Computed values

a-InGaZnO (In:Ga:Zn = 4:1:1), O atom (bonded to 2 In and 1 Ga at 1.85 to 2.17 Å), melt-quench model no. 7, without defects by r2SCAN (remark: such values missed their lab check; a learned potential made the glass) => ¹⁷O C_Q 5.21 MHz, electric-field-gradient (EFG) asymmetry η 0.63
amorphous ternary oxide containing gallium and zinc in a mole ratio of 1 to 1, O atom (bonded to 1 Ga and 3 Zn; 3.34 Å from the defect) at an O vacancy holding one H (charge -1; as H on metal; the missing O was bonded to 2 Ga and 1 Zn; nearest metals Zn at 1.7 Å, Ga at 1.9 Å, Zn at 2.5 Å, Zn at 3.0 Å and Ga at 3.1 Å) by r2SCAN (remark: not checked against measurements; a learned potential made the glass; metals trap two of the electrons; includes a lasting rearrangement of the glass; without the cell's charged background, about 0.2 eV higher per unit of positive charge; with the core hole its sign may differ) => O 1s BE shift (initial state only) vs. mean O BE of the defect-free film 0.50 eV, initial-state O 1s core-level binding energy shift relative to the same atom in the defect-free structure 0.08 eV
the reaction cyclo[CH(O)CHCHCH2CHCH]* + O* → cyclo[CH(O)CHCHCHCHCH]* + OH* on Rh(100) by harmonic transition-state theory on optB88-vdW//rev-vdW-DF2 (remark: the same calculation in rev-vdW-DF2 missed its lab check on barriers; a lower minimum than the products' lies just after the saddle) => 300 °C reverse rate constant per site at unit coverages, log10(k/s⁻¹) 0.8
a-SiO2 (4.1 OH/nm²), band of the Si-O stretch of O bonded to Hf and Si (mixed with the bend of OH bonded to Si; motion of the slab's own bonds; the lower in wavenumber of 2 such; 2 modes per cell) at the reacting site after the step O-H* + O-Hf(NEtMe)3* → (O)2Hf(NEtMe)2* + HNEtMe (earlier: Hf(NEtMe)4 binds at O-H and loses NEtMe as HNEtMe), 1.5 nm² surface cell by rev-vdW-DF2 (remark: one small patch, and a learned potential made the glass; the product may have lower forms) => average bond length for the stretching mode 1.623 Å